Computed values

Calculations on MoPt2Se5Te in Cm (-0.75% uniaxial strain along [010]) with HSE06 hybrid DFT yield a calculated band gap E_g of 0.51 eV. With HSEsol, we obtain for orthorhombic CoPdB₂ in #26 (in the unit cell of CoNiB₂) a calculated band gap E_g of 0.00 eV.